DFT results

[r²SCAN on r²SCAN+rVV10 geometries] gaseous isocyanic acid (HNCO), O atom (bonded to C), isolated molecule: ground-state partial charge on O from Bader analysis = -1.14 e, Bader atomic charge q(O) in the core-hole final state, hole charge counted = -0.59 e
[ωB97X-D3(BJ)] the gas-phase reaction CoCp(CO) + SiH3NHSiH3 → CoH(N(SiH3)2)Cp(CO), second reactant: a molecular model of an imide bridge; surface modeled: silicon nitride: ΔS_rxn at 298 K and 1 bar = -204.2 J/(mol K), ΔZPVE from reactants to products = 3.8 kJ mol⁻¹
[ωB97M-V//ωB97X-D3(BJ)] gas-phase formation of SiH3I and H2 from SiH4 and HI by protonolysis: Eckart tunneling correction factor for the highest transition state at 100 °C = 1.6, Eckart tunneling correction factor for the highest transition state at 200 °C = 1.3, Eckart tunneling correction factor for the highest transition state at 300 °C = 1.2, Eckart tunneling correction factor for the highest transition state at 400 °C = 1.1
[optB88-vdW//rev-vdW-DF2] reaction AlH(N(CH3)2)2* → Al(N(CH3)2)2* + H* on Al-terminated RuAl(100) (remark: the same calculation in rev-vdW-DF2 missed its lab check): transition-state energy relative to the adsorbed reactant = 1.22 eV, E_TS − E(gas-phase reactant) = -2.13 eV
[rev-vdW-DF2] CH3C(C)CH on Al/Sc-terminated Al3Sc(111) (remark: this method missed its lab check): formation energy relative to CH4(g) and H2(g) = 3.99 eV
[optB88-vdW//rev-vdW-DF2] reaction Mo(N(CH3)2)4(g) → Mo(s) + 4 CH3NCH2(g) + 2 H2(g) (remark: this method missed its lab check, putting depositions too far uphill): reaction energy (electronic) = 3.36 eV, free energy of reaction, ΔG_r, at 200 °C and a partial pressure of 1 bar for each gas = -0.82 eV, free energy of reaction, ΔG_r, at 300 °C and a partial pressure of 1 bar for each gas = -1.55 eV, free energy of reaction, ΔG_r, at 400 °C and a partial pressure of 1 bar for each gas = -2.29 eV
[r²SCAN] amorphous In-Ga-Zn-O (In:Ga:Zn = 2:1:1), O atom (bonded to 4 In; 2.56 Å from the defect) at interstitial H (charge -1; as H on metal; nearest metals Ga at 1.9 Å, In at 2.0 Å, Zn at 2.5 Å, In at 3.0 Å and In at 3.1 Å) (remark: such values missed their lab check; a learned potential made the glass; usually not the lowest form at this charge): C_Q(¹⁷O) = -1.33 MHz, electric field gradient asymmetry parameter = 0.50
[rev-vdW-DF2] atomic N adsorbed on bare W(110), coverage 0.88 per nm²: shortest N(adsorbate)-W(surface) bond length = 1.96 Å
[r²SCAN+rVV10//rev-vdW-DF2] CH3NH* ⟶ CH3N* + H* dissociation on the mixed Ru/Si-terminated (110) facet of RuSi (CsCl type) (remark: the same calculation in rev-vdW-DF2 missed its lab check): transition-state energy relative to the adsorbed reactant = 0.90 eV
[LC-ωPBE-D3(BJ)/SMD//B3LYP-D4] splitting of the silicon model compound SiF3-SiH3 at the Si-Si bond by the HF2⁻ anion in water, 3 further explicit waters, etchant at 1 mol/L, associative path (remark: this method missed its lab check; the change with temperature is unreliable): common logarithm of the transition-state theory (TST) rate per bond per second in 1 molar etchant at 80 °C = 1.3
[r²SCAN+rVV10] initially clean Ag(111) after adsorption of 4.6 I atoms per nm², 0.86 nm² cell (remark: from a provisional projection): baseline mean ICOHP per surviving Ag–Ag back bond, prior to modification, surface Ag that goes on to bond 1 added I = -0.62 eV, mean ICOHP of remaining silver–silver back bonds after the modification at surface Ag attached to 1 added I = -0.60 eV
[RPBE + dilute-defect thermodynamics] Al8Mo3 (space group C2/m), 0.2 at.% excess Al, cell with β = 101° (remark: the same calculation in r2SCAN missed its lab check on diffusion in compounds; a lower path may exist): effective diffusion activation energy along [100] at 300 °C, Mo vacancy mechanism, sum of formation and migration energies = 4.30 eV, apparent a-axis diffusion activation energy at 300 °C, Al antisite–vacancy complex mechanism, formation plus migration = 5.09 eV, apparent a-axis diffusion activation energy at 300 °C, Mo antisite–vacancy complex mechanism, formation plus migration = 7.03 eV, Q_eff for a-axis diffusion via divacancies at 300 °C, E_f + E_m = 5.42 eV, effective activation energy for Mo interstitial-mediated diffusion along the a axis at 300 °C (formation + migration) = 7.20 eV
[PBEsol on HSE06 geometries] monoclinic HfO2 (space group No. 14), point defect Y_Hf, charge 0, spin 1/2, about C1 symmetry, nucleus: Hf with 7 O at 2.05 to 2.25 Å, 3.52 Å from the atom with the most spin (remark: a lower, rearranged state exists): spin density integrated over the atom's Voronoi cell = -0.003 electrons
[r²SCAN on HSE06 geometries] wurtzite AlN (space group No. 186), point defect Ge_N, charge 0, spin 1/2, about C1 symmetry: summed spin population Σρ(Al) = 0.25 electrons, summed spin population Σρ(Ge) = 0.45 electrons, summed spin population Σρ(N) = 0.30 electrons
[HSE06] regular Si-O bond near the interface of HfO2/SiO2 on Si0.75Ge0.25(001) strained to Si, 0.5 Å into the amorphous SiO2 from interface 1, the upper (001) face of Si0.75Ge0.25 against SiO2, total charge 0, reaction: Si-O + H2 → Si-H + H-O (remark: one path at one site in one model; may include a change elsewhere in the stack; not checked against measurements): backward barrier = 1.04 eV
[HISS] β-Ga2O3, point defect Va_Ga, on the Ga site with 4 O neighbours at a mean 1.84 Å, net spin 1 μB at charge -2 and 0 μB at charge -3, in a metastable form at charge -3 (remark: one charge is never the lowest (negative U); an unsure charge correction; the host also self-traps holes; from an extrapolated curve; such barriers missed their lab check, and real ones can be far lower): ΔE_b for hole capture, q = -3 (classical, from potential energy curves along the configuration coordinate) = 0.58 eV
[ωB97M-V//ωB97X-D3(BJ)] gas-phase dissociation Fe(C4H6)(CO)⁺ → Fe(CO) + 1,3-C4H6⁺, ligand: butadiene (remark: not checked against measurements; a ground state's spin is unsure): fragmentation energy at 0 K = 4.70 eV
[HSE06 on r²SCAN geometries] InGaZnO4 (amorphous, quench rate = 3 K/ps), O atom (bonded to 1 In and 2 Ga; 2.94 Å from the defect) at an O vacancy holding one H (charge +1; as H on metal; the missing O was bonded to 3 In; nearest metals In at 2.1 Å, In at 2.1 Å, In at 2.2 Å, Zn at 2.9 Å and Ga at 3.4 Å) (remark: such values missed their lab check; a learned potential made the glass): C_Q(¹⁷O) = 6.24 MHz
[ωB97M-V/SMD//B3LYP-D4 with no outer waters] aqueous [RuF(OH)2(H2O)3], octahedral, doublet: q_IAO(Ru) = 1.36 e, IAO charge on the F ligand = -0.75 e, mean IAO fragment charge per aquo ligand = 0.17 e, mean IAO partial charge on the OH ligands = -0.57 e, highest IAO charge on any H atom = 0.437 e, integrated spin density on Ru = 0.86
[rev-vdW-DF2] cod/Ir(111), 1.03 nm² cell, cod: 1,5-cyclooctadiene (remark: not checked against measurements): E_ads per adsorbate at 1.0 nm⁻² (average, negative = bound) = -2.07 eV, E_ads per adsorbate at 1.9 nm⁻² (average, negative = bound) = -1.86 eV, E_ads per adsorbate at 2.9 nm⁻² (average, negative = bound) = -1.80 eV, E_ads per adsorbate at 3.9 nm⁻² (average, negative = bound) = -1.45 eV
[r²SCAN] O interstitial in an electrode/dielectric/electrode stack of amorphous Al2O3 between TaN(001), 1.8 Å from the electrode's outer plane at interface 2, 8.0×10¹³ per cm² (remark: one site in one model): Bader electron transfer from the defect to the electrode = -0.46, distance from the O atom to its nearest bonded neighbour, Al = 1.7 Å, net Bader charge of the O atom = -1.61 e
[rev-vdW-DF2] tricarbonyl(2,3-dimethylbutadiene)ruthenium adsorbed on bare Ru(0001), coverage 0.99 per nm², intact (remark: at best metastable, as a reacted form is lower in r2SCAN+rVV10): shortest Ru–Ru adsorbate–surface bond = 2.77 Å
[r²SCAN] alpha-Al2O3 (space group No. 167), chlorine–vacancy pair moving on the oxygen sublattice, path: the lowest for long-range travel, charge +3 (remark: the pair may not be bound; not checked against measurements): migration barrier = 2.21 eV
[harmonic transition-state theory on RPBE//rev-vdW-DF2] reaction H2* + F* → HF* + H* on Si-terminated C49-TiSi2(021) (axes a < c < b): log10 of the forward reaction rate per site in s⁻¹ at unit coverages and 200 °C = -4.8, log10 of the forward reaction rate per site in s⁻¹ at unit coverages and 300 °C = -2.3, log10 of the forward reaction rate per site in s⁻¹ at unit coverages and 400 °C = -0.6, log10(k_rev/s⁻¹) at 300 °C, per site at unit coverages = 6.1